HSE06 on r2SCAN geometries gives oxygen on the nitrogen sublattice at a threading edge dislocation with b = 1/3⟨11-20⟩ in GaN (gallium(III) nitride) (P63mc) (Burgers vector 1/3⟨11-20⟩, line along [0001], glide plane (1-100), core structure: 5/7 ring, one defect per 10.4 Å of line) (remark: not checked against measurements) a thermodynamically stable defect charge state at the core, EF at 51% of the band gap above the VBM of 0.00 e, a most stable charge state in the bulk with the Fermi level 51% of the way up the gap of 1 e and a Fermi level above the bulk VBM at which the defect at the core changes between charge states 0 and -1 of 2.18 eV.
rev-vdW-DF2 on r2SCAN+rVV10 geometries gives the reaction Se-Se + HF → Se-F + H-Se of one molecule with one Se-Se bond in GeSe2 with an amorphous structure (at one 2.31 Å bond picked as typical, with the attacked Se bonded to 1 Se and 1 Ge, and the leaving Se to 1 Se and 1 Ge at an angle of 100° to the bond) (remark: not checked against measurements; a learned potential made the glass) a ΔE(free molecule + empty glass → pre-reaction complex) of -0.38 eV.